We ran hybrid DFT (HSE06) on a F–Al defect pair (F_O–Al_Sn) in rutile SnO2 (charge +1, spin 1/2, about Cs symmetry, nucleus: Al with 5 O at 1.85 to 2.04 Å, part of the defect, 2.04 Å from the atom with the most spin) (remark: the isotropic part lacks core polarization) and found that its isotropic ²⁷Al hyperfine coupling a is -16.8 MHz and its axial ²⁷Al hyperfine coupling b (A∥ = a + 2b) is 0.98 MHz.

When Al(CH3)3 on the Al-terminated (110) surface of γ-TiAl bearing 17.5 F atoms per nm² (A = 1.37 nm²) is calculated with rev-vdW-DF2 (remark: the surface itself rearranges; an adsorbed state may be short-lived; the layer has a lower arrangement that the search missed; the search may have missed a lower arrangement of the layer; may include a further rebuilding of the surface), the net Bader charge on the adsorbate is 0.05 e, the work function change on adsorption is 0.71 eV and the highest harmonic wavenumber of the adsorbate is 2997 cm-1.

We ran LC-ωPBE-D3(BJ)/SMD//B3LYP-D4 on aqueous Hf-O scission with H3PO4 as the etching species (Hf(OH)3-OHf(OH)3 cluster for HfO2) (3 additional explicit water molecules, 1 M etchant, alternative to the lowest pathway found, incoming group binds to the metal first) (remark: this method missed its lab check; the metal has fewer neighbors than in many solids, so may react far more easily than its film; the metal may hold too few waters; ωB97M-V's barriers on metals are below measured ones; forms with a further bridge, which can be much lower, were left out) and found that its Gibbs energy barrier at 25 °C (largest rise from the reactants or any minimum reached first) is 65.6 kJ/mol.

We ran r²SCAN+rVV10 on an N atom (bonded to 2 C and Zr, and to Al of the surface) of intact adsorbed Zr(NEtMe)4 on amorphous Al2O3 with 7.2 OH per nm² (coverage 0.45 per nm²) (remark: one small patch, and a learned potential made the glass; the surface is metastable, as it has a lower form; at best metastable, as a reacted form is lower; a bond of the surface opens) and found that its bond length N-C is 1.48 Å, its bond length N-Zr is 2.34 Å, its bond length N-Al (to the surface) is 1.96 Å and its height above the adsorbate-free surface's top heavy atom is 0.2 Å.